First-principles data

We ran a mean-field microkinetic model on rev-vdW-DF2 (worse than guessing on published processes) on thermal Rh ALD on Rh(211) (Rh(acac)3 + HCOOH) (doses: 10 Pa for 2 s then 100 Pa for 10 s, with 5 s purges, acac: acetylacetonate) (remark: this model missed its lab check; every site acts as a step edge in the model; the model has no sink for the precursor's carbon, so any that stays limits growth; no growth of Rh, with solid C favoured; that may be false, as this functional puts deposition too far uphill) and found that its net Rh deposition per ALD cycle at 200 °C is 0.11 atoms/nm².